1. bare tetragonal SrTiO3(001), TiO2-ended, ordered monolayer of C6H6O (R-OH → RO* + H*, R = phenyl, H* on a surface anion), 3.3 molecules per nm², 1 per cell: rev-vdW-DF2 (remark: not checked against measurements) reaction energy per molecule (from the uncoated surface and the gas, negative if favourable) -1.71 eV, reaction energy per area (from the uncoated surface and the gas, negative if favourable) -5.6 eV/nm²
2. amorphous InGaZnO_x (In/Ga/Zn molar ratio 1/3/2), Ga atom (bonded to 5 O at 1.85 to 1.98 Å), defect-free, melt-quenched sample 8: HSE06 on r²SCAN geometries (remark: such values missed their lab check; a learned potential made the glass) quadrupole coupling C_Q of ⁷¹Ga 6.9 MHz
3. Al2O3/In0.5Ga0.5As(110) interface, As dangling bond (backed by two Ga and one In) with added F (charge -2; 0.7 Å into the amorphous Al2O3 from the interface; nearest its centre are As at 1.5 Å, F at 1.5 Å and Al at 1.5 Å) in a stack: PBEsol on HSE06 geometries (remark: atoms' shifts narrowly missed their lab check; one small model of the interface; the alloy is an ordered stand-in; the passivant doesn't stay bonded at the defect; the defect has rebonded away from its first site) initial-state As 3d binding-energy shift caused by the defect (one atom 1.5 Å from the defect's centre) -0.90 eV, initial-state Al 2p binding-energy shift caused by the defect (one atom 1.5 Å from the defect's centre) -0.89 eV, initial-state Ga 2p binding-energy shift caused by the defect (one atom 2.5 Å from the defect's centre) -0.47 eV, initial-state O 1s binding-energy shift caused by the defect (one atom 2.7 Å from the defect's centre) -0.98 eV, initial-state O 1s binding-energy shift caused by the defect (one atom 2.8 Å from the defect's centre, the lower in value of 2 sorts there) -1.25 eV, initial-state O 1s binding-energy shift caused by the defect (one atom 2.8 Å from the defect's centre, the higher in value of 2 sorts there) -0.47 eV
4. surface reaction CoH(PF3)4* + H* ⟶ Co(PF3)4* + H2* over Si-terminated CoSi2(111) with 8.1 nm⁻² of preadsorbed H, 1.49 nm² surface supercell: rev-vdW-DF2 (remark: this method missed its lab check on clean surfaces' barriers; the layer has a lower arrangement that the search missed; further bonds break past the saddle) activation barrier from the separately adsorbed reactants 1.14 eV